DFT results

Task: estimate the r²SCAN result for triclinic BaLa3Y2ScHfO12 (P1).
Answer: bulk modulus K 153 GPa